Simulation summary

orthorhombic La$_3$GaN (space group Cmcm, orthorhombic) | r²SCAN+rVV10 | average atomic basin volume of lanthanum from Bader analysis: 25.9 Å3 | average atomic basin volume of gallium from Bader analysis: 34.3 Å3 | average atomic basin volume of nitrogen from Bader analysis: 15.6 Å3
tetragonal CeAuBi$_2$ (space group P4/nmm, tetragonal) | r²SCAN+rVV10 | average atomic basin volume of cerium from Bader analysis: 21.9 Å3 | average atomic basin volume of gold from Bader analysis: 23.5 Å3 | average atomic basin volume of bismuth from Bader analysis: 31.1 Å3
tetragonal Sr$_2$CrF$_6$ (space group P4$_2$/mnm, tetragonal) | r²SCAN+U | average atomic basin volume of strontium from Bader analysis: 17.6 Å3 | average atomic basin volume of chromium from Bader analysis: 11.0 Å3 | average atomic basin volume of fluorine from Bader analysis: 17.6 Å3
trigonal HfTa$_3$Mn$_8$ (space group P3m1, trigonal) | DFT-r2SCAN | average atomic basin volume of hafnium from Bader analysis: 14.1 Å3 | average atomic basin volume of tantalum from Bader analysis: 16.9 Å3 | average atomic basin volume of manganese from Bader analysis: 13.7 Å3